First-principles data

Compound; Symmetry; System; Method; Remark; Result; observed
Ga5 N6 Sc1; P3m1; -; TPSS; -; calculated minimum vertical band gap 2.009 eV; -
ScInZnSe3; Cmcm; -; OFR2; -; calculated minimum vertical band gap 1.334 eV; -
ScInW2N6; Pm; -3% biaxial strain in the (100) plane; vdW-DF3-opt2; -; calculated minimum vertical band gap 1.321 eV; -
GeGa2O4; Ama2; +2% biaxial strain in the (010) plane, other dimensions held; r2SCAN meta-GGA; -; calculated minimum vertical band gap 3.843 eV; -
ordered Sn0.125Si0.875; R3m; -; revM06; -; calculated minimum vertical band gap 2.270 eV; -
Al2 Ga2 In3 P7; Imm2; -; PBE0; -; calculated minimum vertical band gap 2.989 eV; -
BaSrCdAs2; Cmc21; -1% biaxial strain in the (001) plane; HSE06 hybrid DFT; -; "calculated minimum vertical band gap 1.208 eV; energy relative to the unstrained structure 1.687 meV/atom; ⟨σ∥⟩ (tension positive) -0.889 GPa"; -
As1 Ca2 Mg1 P1; Cmc21; -; TPSS; -; calculated minimum vertical band gap 1.601 eV; -
H2 La2 S1 Se1; P-3m1; in the Y2SSeH2 lattice; GW (G₀W₀@HSE06); -; calculated minimum vertical band gap 3.575 eV; -
wurtzite-kesterite Cu2ZnSiS4; -; +1.5% biaxial strain parallel to (001); GGA-PBEsol; -; calculated minimum vertical band gap 1.545 eV; unstrained Cu2ZnSiS4 (wurtz-stannite, Pmn21): smallest direct gap = 3.32 eV (300 K)
Cd1 Hg1 Se3 Zn1; Cc; -1% uniaxial strain parallel to [010]; WC; doubtful: the gap is so narrow that the bands may be crossed or inverted; calculated minimum vertical band gap 0.073 eV; -
Cs4 H4 S1 Se2 Te1; Cm; -; HSE06 hybrid DFT; -; calculated minimum vertical band gap 3.595 eV; -